First-principles data

hybrid DFT (HSE06) gives AgBi₁₂Ga₁₁O₄₈ (#65) a calculated electronic band gap of 0.78 eV.
HSEsol gives Ca₇ZnO₈ (#123) a calculated electronic band gap of 4.37 eV.
hybrid DFT (HSE06) predicts that YAl3N4 (Cm) has a calculated electronic band gap of 3.72 eV.
DFT (r2SCAN) predicts that YScSeS (#160) has a calculated electronic band gap of 0.00 eV.
DFT-PBEsol predicts that thorium monosilicide (ThSi) (#225) has a calculated electronic band gap of 0.00 eV.
hybrid DFT (HSE06) predicts that NaNbN₂ (#33) has a calculated electronic band gap of 3.33 eV.
hybrid DFT (HSE06) gives Zn2SnSiAs4 (I-4) a calculated electronic band gap of 1.44 eV.
hybrid DFT (HSE06) gives CuGaGeSiP₄ (#82) a calculated electronic band gap of 1.49 eV.
HSEsol gives BeIn₁₅As₁₅Se (#8) a calculated electronic band gap of 0.00 eV.
HSEsol gives Ba₂₄RhSb₅I₃₀ (#12) a calculated electronic band gap of 1.93 eV.
hybrid DFT (HSE06) gives Ag₂MgGeO₄ (#7) a calculated electronic band gap of 2.16 eV.
hybrid DFT (HSE06) predicts that CaDy₂O₄ (#227) (remark: 4f levels left out) has a calculated electronic band gap of 5.67 eV.
hybrid DFT (HSE06) predicts that Ni₂IrPt₂Cu₉Ga₂ (#10) has a calculated electronic band gap of 0.00 eV.
r2SCAN+rVV10 predicts that Rb₄Sn₂Te₇ (#5) has a calculated electronic band gap of 1.39 eV.
hybrid DFT (HSE06) gives Bi₂Cd₃OF₁₀ (#1) a calculated electronic band gap of 5.42 eV.
DFT (r2SCAN) predicts that hcp hafnium has a calculated electronic band gap of 0.00 eV. In experiments on it, the band gap is 0 eV (hcp, a metal, no gap).